DFT results

rev-vdW-DF2 gives CH3C(CH3)O adsorbed on the TiSi2 (131) facet terminated by silicon and titanium (C54 structure, a axis shortest, c axis longest) (remark: this method missed its lab check) an adsorption energy (negative values indicate binding) of -2.02 eV and a formation energy relative to CH4(g), H2O(g) and H2(g) of 0.84 eV. DFT-HSE06 predicts that Si on Hf's site next to a vacancy of Hf in monoclinic HfO2 (P21/c) (charge -3, spin 1/2, about C1 symmetry, nucleus: Hf with 7 O at 2.04 to 2.24 Å, 2.21 Å from the atom with the most spin) (remark: the isotropic part lacks core polarization) has an isotropic hyperfine coupling constant of ¹⁷⁷Hf of -18.0 MHz and an axial part (A∥ − A_iso)/2 of the ¹⁷⁷Hf hyperfine tensor of -0.66 MHz. r2SCAN+rVV10 with spin–orbit coupling predicts that N-site CH3 substitutional in a freestanding hexagonal BN sheet (remark: one charge is never the lowest in HSE06 (negative U); the conduction band edge is a weakly bound state; such values missed their lab check) has a (+/2+) defect level below the bottom of the conduction band of 6.69 eV and a (2-/-) defect level below the bottom of the conduction band of 0.45 eV. ωB97M-V/C-PCM//B3LYP-D4 with no outer waters gives the aqueous equilibrium [Pd(H2O)4]²⁺ + SO4²⁻ ⇌ [Pd(SO4)(H2O)3] + H2O (ligand, in any protonation state: sulfate) (remark: the same calculation in ωB97M-V/SMD missed its lab check) a base-10 logarithm of the binding constant K at 25 °C of 24.3. r2SCAN with HSE06 band edges predicts that Ru_i in α-CaF2 (remark: a lower state may be missing; less sure for a partly filled d or f shell; an unsure finite-size correction; a charge may not be stable; the host's gap may be too narrow) has a (3-/2-) defect level above the top of the valence band of 9.07 eV and a (3-/2-) defect level below the bottom of the conduction band of 0.37 eV. ωB97M-V//ωB97X-D3(BJ) gives the gas-phase dissociation Ir(O2CH)⁻ (rearranged) → Ir + O2CH⁻ (remark: not checked against measurements; a ground state's spin is unsure) a ΔE_diss(0 K) of 1.72 eV. transition-state theory on HSE06-D3(BJ)//r2SCAN+rVV10 gives the etch step (*O)SiF3 + FNO(g) → *ONO + SiF4(g) (FNO breaking the last Si-O back bond; once the site has reacted with 2 HF) on α-cristobalite SiO2(101) with 4.9 F per nm² (1.63 nm² cell) (remark: r2SCAN+rVV10 missed its lab check on barriers; a lower path may exist) a log10 of the reaction rate per free site in s⁻¹ from the gas phase at 1 Torr and 25 °C of -7.4, a log10 of the reaction rate per free site in s⁻¹ from the gas phase at 1 Torr and 250 °C of -4.1, a log10 of the reaction rate per free site in s⁻¹ from the gas phase at 1 Torr and 600 °C of -2.2, a log10 of the rate constant in s⁻¹ for reaction from the adsorbed state at 25 °C of -2.5, a log10 of the rate constant in s⁻¹ for reaction from the adsorbed state at 250 °C of 3.2 and a log10 of the rate constant in s⁻¹ for reaction from the adsorbed state at 600 °C of 6.3. DFT-r2SCAN gives an In atom (bonded to 6 O; 2.53 Å from the defect) at interstitial H (charge +1; as a hydroxyl; nearest metals Zn at 2.4 Å, Zn at 2.4 Å, Zn at 2.4 Å, In at 2.5 Å and In at 2.7 Å) in amorphous In-Zn oxide (In:Zn = 1:3) (remark: not checked against measurements; a learned potential made the glass; without the cell's charged background, about 0.2 eV higher per unit of positive charge; with the core hole its sign may differ) an initial-state In 1s core-level binding energy shift relative to the In average in the defect-free film of 0.17 eV and a defect-induced initial-state shift in the In 1s binding energy of the same atom of 0.11 eV.